{"formula": "CsAgPbF6", "sg": "P312", "xc": "GAM", "heat of formation [eV/atom]": -2.1}